Computed values

Q: What does HSE give for Ca2GeN4Sn in I-42m, no. 121?
A: The calculated band gap is 1.69 eV.

Q: What does r²SCAN give for Cs2Se3Sn in C2/m, no. 12?
A: The density is 4.17 g/cm³, the energy above competing phases is -33 meV/atom and the cohesive energy is 3.15 eV/atom.

Task: estimate the Meep, on r2SCAN result for Pd2Bi in I4/mmm.
Answer: contrast of the mask's dense lines 93.8 % and mask's difference in best focus between two pitches 9.9 nm

Task: estimate the Boltzmann equation in r2SCAN result for stannite-type CuInSe4Zn2.
Answer: share of the lattice thermal conductivity that is tunnelling between modes at 300 K by the Boltzmann equation in r2SCAN 2.00 %, ratio of the best direction's lattice thermal conductivity to the worst's at 300 K by the Boltzmann equation in r2SCAN 1.00, lattice thermal conductivity in its worst direction at 300 K by the Boltzmann equation in r2SCAN 8.23 W/(m K), mean width of the phonons, as a share of their frequency, at 300 K by the Boltzmann equation in r2SCAN 1.80 % and mean lattice thermal conductivity at 300 K by the Boltzmann equation in r2SCAN 8.24 W/(m K)

Task: estimate the r²SCAN result for the (101) surface of BaCu2S2 in I41/amd, no. 141.
Answer: surface energy 0.45 J/m2

Q: What does r2SCAN+rVV10 give for CdRb2Se4Si in I-42m, no. 121?
A: The volume is 28.6 Å³/atom.

Q: What does r²SCAN give for Na3AgS2 in R-3c (temperature: 300)?
A: The lattice thermal conductivity in its best direction at 300 K by the Boltzmann equation in r2SCAN is 2.76 W/(m K), the mean lattice thermal conductivity with one isotope of each element at 300 K by the Boltzmann equation in r2SCAN is 1.86 W/(m K), the share of the heat-carrying phonons' scattering that is by four-phonon collisions at 300 K by the Boltzmann equation in r2SCAN is 8.6 %, the free path beyond which half of the heat is carried at 300 K by the Boltzmann equation in r2SCAN is 16.8 nm, the lattice thermal conductivity along a at 300 K by the Boltzmann equation in r2SCAN is 1.40 W/(m K) and the lattice thermal conductivity along b at 300 K by the Boltzmann equation in r2SCAN is 1.40 W/(m K).

Q: What does r²SCAN give for the (101) surface of CuHf2Si4 in Cmcm, no. 63?
A: The surface energy is 1.90 J/m2.